{"compound": "GdB12H12", "space_group": "Cc", "method": "r²SCAN", "magnetization M [Bohr magnetons per atom]": 0.29}
{"compound": "K3PuP2S8", "space_group": "P21/c", "method": "r²SCAN+rVV10", "magnetization M [Bohr magnetons per atom]": 0.00}